## LiVO2(SO4) (Pna21)
r2SCAN+U results
remark: the crystal is unstable
anodic limit vs. Li: 4.09 V
reductive stability limit versus lithium metal: 5.77 V

## VLiO2F2 (P21/m, no. 11)
r2SCAN+U results
remark: the crystal is unstable
anodic limit vs. Li: 4.34 V
reductive stability limit versus lithium metal: 4.12 V